Simulation summary

Formula & System & Method & Remark & Result \\
\hline
interstitial C at the coincidence interface of Si-terminated CoSi2(111) with bcc Ta(110) & ground-state site, 1 solute atom / 1.22 nm², 5:8 surface-cell match, in-plane rotation 24.7°, strain in Ta 0.5% and -1.5% & r2SCAN & an idealized interface, with no sites tried inside the Ta & minimum C-Si distance from the solute 2.01 Å; minimum C-Ta distance from the solute 2.04 Å; atoms-in-molecules (AIM) charge of the C solute atom -2.21 e; site volume of the C solute from Voronoi tessellation 9.7 Å3 \\
WSi2 (C11b), (112)[1-10] symmetric tilt GB, C on Si site & most stable site, solute coverage of 1 atom per 0.82 nm² & r2SCAN & - & minimum C-Si distance from the solute 1.99 Å; minimum C-W distance from the solute 2.12 Å; site volume of the C solute from Voronoi tessellation 12.5 Å3 \\
C_i at the C54-TiSi2(001)/TiN(111) CSL interface (Ti-terminated TiN) & most stable site, one solute atom per 1.38 nm², matched at 7:19 surface cells, rotated by 4.2°, TiN strained by -3.1% and -3.6%, with a the shortest axis and c the longest & r2SCAN & an idealized interface, with no sites tried inside the TiN; may not be fully relaxed; the host has moments that may be an artifact; the interface was relaxed in a higher electronic state & minimum C-Si distance from the solute 1.86 Å; minimum C-Ti distance from the solute 2.11 Å; atoms-in-molecules (AIM) charge of the C solute atom -2.61 e; site volume of the C solute from Voronoi tessellation 9.3 Å3 \\
interfacial carbon interstitial in coincidence-matched NiSi2(111)/3C-SiC(111) with Si termination on both slabs & lowest-energy site, one solute atom per 1.13 nm², 9:13 surface unit cell match, twist angle 13.9°, SiC strain 2.9% and 2.9% & r2SCAN & an idealized interface, with no sites tried inside the SiC & minimum C-Si distance from the solute 1.81 Å; minimum C-Ni distance from the solute 2.04 Å; Hirshfeld magnetic moment of the C solute 0.00 Bohr magnetons; site volume of the C solute from Voronoi tessellation 10.1 Å3 \\
C interstitial at the coincidence-site-lattice interface between RuAl(110) and Si-terminated 3C-SiC(111) & lowest-energy site, one solute atom per 1.64 nm², 13:20 surface unit cell match, twist angle 16.1°, SiC strain 0.8% and -1.3% & r2SCAN & an idealized interface, with no sites tried inside the SiC; the host has moments that may be an artifact & minimum C-Si distance from the solute 1.92 Å; minimum C-Al distance from the solute 1.94 Å; minimum C-Ru distance from the solute 2.04 Å; atoms-in-molecules (AIM) charge of the C solute atom -2.16 e; site volume of the C solute from Voronoi tessellation 9.2 Å3 \\
interstitial C at the (131) twin boundary in C54 TiSi2 & most stable site, one solute atom per 0.73 nm², with a the shortest axis and c the longest & r2SCAN & - & minimum C-Si distance from the solute 1.85 Å; minimum C-Ti distance from the solute 2.03 Å; atoms-in-molecules (AIM) charge of the C solute atom -2.72 e; site volume of the C solute from Voronoi tessellation 8.4 Å3 \\